{"compound": "amorphous Si3N4 with surface densities of 4.3 NH2 and 4.3 NH per nm²", "system": "reaction N-H* + Hf(NO3)4 → N-Hf(NO3)3* + HNO3 at a full inhibitor layer of acetic acid (bound by AcOH + NH2* → C2H3O2* + NH3; 4.3 per nm²), less one molecule per cell,, surface cell area 1.16 nm², p = 10 Pa", "method": "transition-state theory on r2SCAN+rVV10", "remark": "not checked against measurements; its edge-sharing tetrahedra may be unusually reactive; one patch of a glass that a learned potential made; the slab has a lower form; with estimated vibrations", "lg(k_des/s⁻¹) for gaseous product desorption, T = 250 °C": 11.5, "log10 of the reactive sticking coefficient at 250 °C": -6.0}
{"compound": "methylated a-SiO2 representing SiOCH, with surface densities of 2.8 nm⁻² for Si-CH3 and 1.4 nm⁻² for OH", "system": "reaction O-H* + PH3 → O-PH2* + H2, surface cell area 1.45 nm², p = 10 Pa", "method": "transition-state theory on ωB97M-V//r2SCAN+rVV10", "remark": "not checked against measurements; one patch of a glass that a learned potential made; the slab may have a lower form", "lg(k_des/s⁻¹) for gaseous product desorption, T = 250 °C": 12.4}
{"compound": "amorphous HfO2 with 6.7 OH per nm²", "system": "reaction C3H7Cl2OSi* + H* → C3H8Cl2OSi at a full inhibitor layer of trichloro(propyl)silane (bound by Si(nPr)Cl3 + H* → SiC3H7Cl2* + HCl; 2.5 per nm²), 1.19 nm² cell", "method": "transition-state theory on r2SCAN+rVV10", "remark": "this method missed its lab check on layers' densities and losses; one patch of a glass that a learned potential made", "lg(k_des/s⁻¹) for gaseous product desorption, T = 250 °C": 5.0}